First-principles data

Calculations on a neutral Ti vacancy in TiRhCu2 (I4/mmm) (Ti-rich) with r2SCAN yield a formation enthalpy of 2.45 eV.

With HSE06, we obtain for Ti8TaV15O56 (R3) a computed band gap including spin-orbit coupling of 3.46 eV.